| formula | case | method | remark | quadrupolar coupling C_Q(²H) [MHz] | asymmetry parameter of the nuclear quadrupole interaction |
|---|---|---|---|---|---|
| amorphous InGaZnO4 of low density (4.75 g/cm³) | H atom (of a hydroxyl; nearest O at 1.034 and 1.46 Å; its O has Ga at 1.81 Å (which has 4 O), Zn at 1.96 Å (4 O)) at interstitial H (charge +1; as a hydroxyl; nearest metals Ga at 2.2 Å, Zn at 2.3 Å, Zn at 2.4 Å, In at 3.1 Å and Ga at 3.1 Å) | r2SCAN meta-GGA | such values missed their lab check, which had only other elements; a learned potential made the glass; includes a lasting rearrangement of the glass | 0.127 | 0.22 |